{"formula": "bare, distorted (100) surface of cubic TaN", "case": "I atom (bonded to Ta of the surface; one of 2 alike) of reacted SiI4 (split into I2Si (on Ta) and 2 × I (on Ta)), coverage 0.65 per nm²", "xc": "RPBE ΔSCF on r²SCAN+rVV10 geometries", "remark": "not checked against measurements; the thin slab distorts; the surface is metastable, as it has a lower form; the slab is probably too thin, so it may be 0.4 eV off; other products may be lower", "core-level I 3d5/2 binding-energy shift (relative to I bonded to Si in gaseous SiI4, after adding the adsorbate-free surface's work function) [eV]": -3.89}
{"formula": "OH-terminated m-HfO₂(1̄11) (terminal OH: 2.3 nm⁻², bridging OH: 2.3 nm⁻²)", "case": "I atom (in I3Si; bonded to Si, and to Hf of the surface) of reacted SiI4 (split into I3Si (on Hf and O) and I (on Hf)), coverage 0.76 per nm²", "xc": "PBEsol ΔSCF on r²SCAN+rVV10 geometries", "remark": "not checked against measurements; other products may be lower", "core-level I 3d5/2 binding-energy shift (relative to I bonded to Si in gaseous SiI4) [eV]": -0.87}